Task: estimate the PBEsol result for rhombohedral MgLa₂TiO₆ (R3̄, no. 148).
Answer: E_f -3.39 eV/atom

Q: What does r2SCAN give for Zn2MnO3 (P-3m1)?
A: The mass density is 6.363 g/cm^3, the average nearest-neighbour interatomic distance is 2.159 Å, the length of lattice vector a is 3.069 Å, the c lattice constant is 7.479 Å and the average Zn-site bond length (6 nearest neighbors) is 2.151 Å.

Task: estimate the r2SCAN result for trigonal SrCdCu₂As₂ (P3̄m1, no. 164).
Answer: mass density 6.673 g/cm^3, average nearest-neighbour interatomic distance 2.636 Å, length of lattice vector a 4.198 Å, c lattice constant 7.778 Å and average Cd-site bond length (12 nearest neighbors) 2.943 Å

Q: What does HSE06 give for tetragonal MgTe (I4̄m2, no. 119) (using the MnTe cell parameters)?
A: The calculated band gap is 3.40 eV.
Experimentally, unstrained MgTe (phase not stated) has a band gap of 3.5 eV (approximate value).

Task: estimate the LDA result for orthorhombic Be₃ZnTe₃S (Imm2, no. 44) (ordering with Cm symmetry, 42% of pairs unlike) (remark: doubtful: it includes the strain energy of another functional's geometry).
Answer: relative energy vs. R3m ordering 4.946 meV atom⁻¹

Task: estimate the PBEsol result for Ca3NbN3 (Cmcm) (remark: doubtful).
Answer: harmonic mean of the directional hole effective masses 0.504 mₑ

Task: estimate the PBEsol result for hexagonal BaMgAu (P6̄2m, no. 189) (uniaxial ε_[112̄0] = +3%, ε⊥ = 0).
Answer: calculated band gap 0.00 eV

Task: estimate the PBEsol result for monoclinic Fe₃CoMn₂ (C2/m, no. 12) (+0.8% biaxial strain parallel to (001)) (remark: doubtful).
Answer: net magnetization 0.17 μB per atom

Task: estimate the r2SCAN result for tetragonal Rb₂InH₅ (P4/mmm, no. 123).
Answer: E_f -0.14 eV/atom

Q: What does HSE06+D3 give for triclinic C₄H₅N₃O₂ (P1, no. 1)?
A: The calculated band gap is 3.39 eV.

Task: estimate the r2SCAN result for GeSe (P63/mmc) (at 0.5 GPa).
Answer: length of lattice vector a 3.880 Å, c lattice constant 6.919 Å, mass density 5.582 g/cm^3, average nearest-neighbour interatomic distance 2.830 Å, d_min(Ge–first shell) 2.830 Å and longest Ge–neighbour distance in the first coordination sphere 2.830 Å
When GeSe (orthorhombic, Pnma) at ambient pressure is measured, the density is 5.6 g/cm³ (298 K).

Q: What does LDA give for monoclinic CaZnIn (C2/m, no. 12) (remark: doubtful: it includes the strain energy of another functional's geometry)?
A: The E_f is -0.43 eV/atom.